DFT results

A neutral missing selenium atom (site 4 of 4) in SSeW (Pm) (24-atom supercell, referenced to the pure elements) was studied in PET-OMAD-S (machine-learned potential) (remark: doubtful: it includes the strain energy of another functional's geometry), where its formation energy E_f equals 2.98 eV.

Within PET-MAD-S 1.6 (machine-learned potential), Al2In3N6Sc (C2/m) is found to have a volume per atom of 10.9 Å³/atom.

Within r2SCAN meta-GGA, neutral indium on the aluminum site in AlInN3Sc (P3m1) (24-atom supercell, referenced to the pure elements) (remark: doubtful: it includes the strain energy of another functional's geometry) is found to have a formation energy E_f of 3.36 eV.

HfN8Sn3Zr2 (C2/m) was studied in PW91 (remark: doubtful: it includes the strain energy of another functional's geometry), where its mixing enthalpy with respect to R-3m Hf3Sn3N8 and R-3m Zr3Sn3N8 equals 0.359 meV/atom.

the hcp copper(0001) surface (thickness t = 10.3 Å) was studied in MEAM (force field), where its E_surf equals 1.15 J m⁻². Experimentally, Cu (Fm-3m) has a mean surface energy of 1.65 J/m² (solid-vapor).

wurtzite zinc oxide was studied in MACE-MPA-0 (machine-learned potential), where its formation enthalpy equals -1.57 eV per atom. Experiment gives it a formation enthalpy of -348.28 kJ/mol, or -1.8048 eV/atom (zincite, 298 K).

Within SevenNet-0 (machine-learned potential), GaIn2O6Sc (R3) is found to have a bulk modulus B_0 of 164 GPa.

A 2D slab of ReSTe (R3m) (layer number N = 1) was studied in DFT-LDA (remark: doubtful), where its workfunction equals 4.88 eV.

Within r2SCAN meta-GGA, AlBN2 (Pmc21) is found to have a density ρ of 3.397 g/cm3, a mean nearest-neighbour distance of 1.658 angstrom, a mean separation ⟨d⟩ between aluminum and its 4 closest neighbors of 1.859 angstrom and a mean separation ⟨d⟩ between boron and its 4 closest neighbors of 1.625 angstrom.

Lanthanum incorporated on the zirconium sublattice (site 1 of 2) in C2SiZr (P3m1) (1-in-8 replacement) was studied in HSE06@PBE (remark: doubtful), where its theoretical largest gap near E_F equals 0.619 eV.

Within PET-OMat-S (machine-learned potential), the tetragonal diiron arsenide(100) surface (thickness t = 3.7 Å) is found to have an E_surf of 1.12 J m⁻².

The (001) surface of MoNi4 (I4/m) (5.3 Å film) was studied in DFT-LDA, where its average DOS within approximately ±0.2 eV of the Fermi level equals 1.117 states/eV per atom.